SnGeSb2Se2Te3(010) (#8), 8.9 Å thick by rev-vdW-DF2 (remark: doubtful) → workfunction 4.8 eV
FeCuCl4 (#12) by rev-vdW-DF2 → average DOS within approximately ±0.2 eV of the Fermi level 0.608 states/eV per atom, degree of spin polarisation around E_F -94.69 %, maximum site-projected spin moment 3.663 Bohr magnetons
Ti2Ru2IrRhAl2 (I4mm) by r2SCAN+rVV10 (remark: doubtful: it includes the strain energy of another functional's geometry) → excess enthalpy over a mechanical mixture of P4mm TiRuRhAl and P4mm TiRuIrAl -5.107 meV per atom
K2SbNbO6 (#6), neutral O vacancy (V_O) (site 5 of 5), simulation box of 30 atoms by r2SCAN meta-GGA → calculated largest energy gap near the Fermi level 0.516 eV, calculated energy gap between occupied and unoccupied states 0.516 eV
ordered Hf0.5Zr0.5Mo2 (#216), neutral Mo vacancy (V_Mo), simulation box of 24 atoms by DFT (PBE) → average DOS within approximately ±0.4 eV of the Fermi level 0.808 states/eV per atom
SnInPd(11-20) (#156), 8.6 Å thick by revPBE → workfunction 4.0 eV
Al4AgNi2Ru (#123), substitutional Li on the Ag site (Li_Ag), 1 of 4 replaced by DFT-LDA → average DOS within approximately ±0.4 eV of the Fermi level 0.433 states/eV per atom
MgZnO2 (Pmn21), (100) surface, 8.3 Å film by CHGNet 0.3.0+D3(BJ) (machine-learned potential) → surface energy 1.3 J/m2
Al2InPAs2(100) (#44), 4.1 Å thick by HSE06 hybrid DFT → E_vac − E_VBM 6.0 eV
ZnAg3(010) (#12), 7.1 Å thick by DFT-LDA → mean nearest-neighbour (NN) spacing 2.640 angstrom, film thickness measured between the outermost atomic centers 5.586 angstrom, shortest interatomic distance d_min 2.585 angstrom
ordered TaAs0.5P0.5(100) (#44), 8.4 Å thick by DFT (PBEsol) → surface energy 2.7 J/m2
LiH (Fm-3m), Co substituting for Li, 1 in 27 by PW91 → cell spin magnetic moment 2 Bohr magnetons, maximum site-projected spin moment 1.458 Bohr magnetons
HfSSe (#12) by DFT-LDA (remark: doubtful) → average electron effective mass 0.45 m_0
ordered Bi2S0.5Se2.5, substitutional Sn on the Bi site (Sn_Bi) (site 2 of 4) in a sheet, 1 of 8 replaced by DFT (PBE) (remark: doubtful) → workfunction 5.2 eV
SnS2 (tin disulfide) (#122), (110) surface, 12.2 Å thick by DFT (PBEsol) → EA 5.0 eV; vs experimental value: SnS2 (P-3m1): electron affinity 4.2 eV
periclase (magnesium oxide), substitutional As on the O site (As_O), 1 of 27 replaced by DFT (PBE) → a-axis lattice constant 4.315 angstrom, average nearest-neighbor distance at the 6-coordinate dopant site 2.372 angstrom, atomic volume change ΔΩ/Ω_0 4.918 %
alpha-ThSi2-type lanthanum disilicide, neutral Si self-interstitial (Si_i), supercell of 30 atoms, under lanthanum-rich conditions by DFT (PBE) (remark: doubtful: it includes the strain energy of another functional's geometry) → formation energy E_f 4.1 eV
LaYAl2O6 (R32) by DFT (PBEsol) → a-axis lattice constant 5.315 angstrom, cell parameter along the c axis 12.87 angstrom
Al3GaP2As2 (#1), substitutional Ti on the Al site (Ti_Al) (next to 1 As and 3 P), 1 of 12 replaced by DFT (PBEsol) → a-axis lattice constant 3.951 angstrom, lattice parameter b 6.837 angstrom, cell parameter along the c axis 6.820 angstrom, average nearest-neighbor distance at the 4-coordinate dopant site 2.436 angstrom, atomic volume change ΔΩ/Ω_0 0.547 %
TiIrBr6 (C2), sheet, 1 layer by PBE+D3(BJ) → maximum site-projected spin moment 0.840 Bohr magnetons
MoW2TaS8 (#187), neutral S vacancy (V_S) (site 3 of 4), simulation box of 36 atoms by revTPSS → average DOS within approximately ±0.4 eV of the Fermi level 0.186 states/eV per atom
SnTi2N3Br(110) (#123), 10.8 Å thick by DFT (PBE) → average DOS within approximately ±0.2 eV of the Fermi level 0.403 states/eV per atom
Zn2CdO3 (#156) by DFT (PBE) → calculated energy gap between occupied and unoccupied states 0.030 eV
SnSiS2Se2 (#6) by HSE06 hybrid DFT → calculated min. direct gap 1.486 eV